Sc$_2$CuAgSn$_2$S$_6$ (Cm) (+2% uniaxial strain along [100], other dimensions held) was studied in r2SCAN meta-GGA, where its computed E$_g$ equals 1.17 eV.
Within DFT-LDA, BaLaTe$_2$ (R$\bar{3}$m) is found to have an enthalpy of formation of -1.68 eV atom⁻¹.
Au$_{10}$InSn (C2/m) was studied in PET-OMat-S (machine-learned potential) (remark: without LO-TO splitting), where its highest optical phonon frequency at Γ equals 133 cm^-1.
SrCaZnAs$_2$ (Cmc2$_1$) was studied in DD-r²SCANH, where its computed smallest valence-to-conduction band gap at the same k-point equals 1.664 eV.